Computed values

When Nb3Ru6Mn2Fe (Immm) is calculated with r2SCAN, the spin polarization near the Fermi level is 52.13 %, the highest Gamma-point phonon wavenumber of the calculated cell is 257.2 cm⁻¹, the highest spin moment of any atom is 3.896 μB and the NbRu2Fe–NbRu2Mn mixing energy (Fm-3m endmembers as reference) is 0.692 meV/atom.